Calculated properties

| compound | symmetry | system | method | remark | result |
|---|---|---|---|---|---|
| trigonal HgCd5S2Te4 | P3m1 | - | DFT-r2SCAN | - | ρ 5.806 g/cc; average nearest-neighbor distance 2.695 angstrom; cell parameter a 4.479 angstrom; c 22.01 angstrom; Hg-site bond length averaged over the 4 nearest neighbours 2.746 angstrom |
| Na2Hf2O5 | C2/m | +1.5% uniaxial strain along [100] | DFT-r2SCAN | - | static dielectric constant ε_0 8.4 |
| rhombohedral ordered Ga0.4Al0.2In0.4Sb | R3m | - | DFT-HSE06 | - | calculated bandgap energy 0.43 eV |
| tetragonal K2TlVSe4 | I-42m | +2% uniaxial strain along [001] | DFT-r2SCAN | - | E_strain 1.853 meV per atom; longitudinal stress in uniaxial tension (+) or compression (−) 0.950 GPa |
| ZrTiSi2 | Amm2 | - | HISS | - | calculated bandgap energy 0.00 eV |
| trigonal ordered Mg0.25Zn0.75Se0.75Te0.25 | P3m1 | - | MACE-MPA-0 (machine-learned potential) | without LO-TO splitting | highest-frequency Γ mode without LO–TO splitting 280 cm-1 |
| monoclinic ordered Sn0.25Ge0.75S0.5Se1.5 | Pm | - | rVV10 | - | average volume per atom 23.6 Å^3/atom |
| orthorhombic W3Nb | Cmcm | - | PET-OMAD-S (machine-learned potential) | - | shear modulus (VRH average) 97.42 GPa; VRH Young's modulus 259.5 GPa; Voigt-Reuss-Hill Poisson ratio ν_VRH 0.332; v_L (polycrystal) 4.825 km/s; polycrystalline shear wave velocity 2.421 km/s; Debye temperature from elastic wave velocities 320.2 K |